Computed values

DFT-PBE run on tetragonal HfTiN₂ (#123) finished: density of states within about 0.4 eV of the Fermi level = 0.413 states/eV per atom